Calculated properties

Formula  Symmetry  Case  Theory  Remark  max. atomic spin moment m_s [Bohr magnetons]
InMnF3  Ama2  (100) surface, 6.1 Å film  BEEF-vdW  not the ground state  4.535
perovskite NaCoF3  -  (100) slab, 11.2 Å film  GGA-PBEsol  not the ground state  2.606
Hf2VS6  R-3  -  HSE06+D3(BJ)  -  1.100
Cs2TeI4  I4/mmm  V(Te)^0, 28-atom cell  r²SCAN  -  0.229
CrSbS3  Pnma  (001) surface, 12.5 Å film  HSE  -  3.010
TiAgF6  P-1  -  r²SCAN  -  0.647
NaFeGe2O6 pyroxene  -  (001) slab, 7.9 Å film  r²SCAN  not the ground state  4.036
Sc4V3FeO12  P-1  -  HSE  -  4.149